## ferroelectric o-phase (Pca21) Hf0.5Zr0.5O2 (001) layer between two grounded Ti-terminated TiN (111) contacts, 8 cation planes thick, ordered alloy, rock-salt TiN strained to fit the film, abrupt single-domain model, polarization counted from cubic fluorite, with Ti in place of all the outermost cations at its top interface, polarized away from the top interface
TASK on r2SCAN+rVV10 geometries results
remark: not checked against measurements; the film became distorted at an interface; the reference film became distorted at an interface
top-interface n-type SBH change from its stoichiometric value: 0.41 eV